Task: estimate the PBE+D3 result for a sheet of Sb2S3 (Pnma) (1 layer).
Answer: E_form -0.19 eV atom⁻¹

Q: What does PET-OMAD-S (machine-learned potential) give for LuAuSn (F-43m)?
A: The E_form is -0.82 eV atom⁻¹.

Task: estimate the WC result for Sc2InAlO6 (Cm) (remark: doubtful: it includes the strain energy of another functional's geometry).
Answer: E_form -2.88 eV atom⁻¹

Task: estimate the GGA-PBE result for W3Mo (Cmmm).
Answer: E_form 0.00 eV atom⁻¹

Task: estimate the PET-OMat-S+D3(BJ) (machine-learned potential) result for Lu2In3N5 (Immm).
Answer: E_form -0.77 eV atom⁻¹

Q: What does PET-OMAD-S (machine-learned potential) give for Ta3C2P (R32)?
A: The E_form is -0.33 eV atom⁻¹.

Task: estimate the r²SCAN result for Ni5PtSi3 (Amm2) (remark: doubtful: it includes the strain energy of another functional's geometry).
Answer: E_form -0.53 eV atom⁻¹

Q: What does PET-OMat-S (machine-learned potential) give for monoclinic CoGe?
A: The E_form is -0.22 eV atom⁻¹.

Task: estimate the GGA-PBE result for WMo2Si6 (C222) (remark: doubtful: it includes the strain energy of another functional's geometry).
Answer: E_form -0.40 eV atom⁻¹

Task: estimate the rVV10 result for NbW3Se8 (Pmm2).
Answer: E_form -0.54 eV atom⁻¹

Q: What does PET-OMAD-S (machine-learned potential) give for PdZnAl4 (I422)?
A: The E_form is -0.29 eV atom⁻¹.

Task: estimate the PET-MAD-S 1.6 (machine-learned potential) result for TaNbW6Si6Ge2 (Fmm2).
Answer: E_form 0.10 eV atom⁻¹